Simulation summary

## ($\bar{1}$11) surface of monoclinic HfO$_{2}$, hydroxylated with 2.3 terminal and 2.3 bridging OH groups per nm², after exchange of OH for F at 4.6 per nm², recoil ejection of HfF from the surface, HfF with its bridging ligands kicked collectively along the outward normal, 5 Hf–O + 1 Hf–F + 1 F–Hf bonds to the surface, Hf depth 1.19 Å below the top atom, cell area 1.31 nm², 0 K
RPBE on r²SCAN geometries results
remark: not checked against measurements
frozen-geometry removal energy E$_{rem}$ of neutral HfF: 19.40 eV

## H/Si(110) (initially one H atop each surface Si) with 1.6 × 10¹⁴ cm⁻² of added HF, recoil ejection of H from the surface, outward normal impulse on the hydrogen atom, bound to 1 surface silicon atom and recessed 0.71 Å from the highest atom, 1.25 nm² simulation cell at 0 K
PBEsol on r²SCAN geometries results
remark: the same calculation in r2SCAN missed its lab check on differences between elements' cohesive energies
energy to remove a neutral H atom to infinity without relaxation: 3.85 eV